DFT results

hexagonal Al$_{2}$BN$_{3}$ (space group P6$_{3}$mc) (pressure: 12 GPa) was studied in DFT-PBEsol, where its calculated band gap equals 4.29 eV.
Within DFT-PBE, orthorhombic Hg4SSeTe2 (space group Pmm2) is found to have a calculated band gap of 0.00 eV.
cubic NiSc (space group Pm$\bar{3}$m) (biaxial ε$_{∥}$ = -3%, (001) plane) was studied in DFT-PBEsol, where its calculated band gap equals 0.00 eV.
Within HSE06@PBE, monoclinic MoS$_{2}$Te$_{2}$W (space group Cm) (biaxial ε$_{∥}$ = +0.75%, (100) plane) is found to have a calculated band gap of 1.19 eV.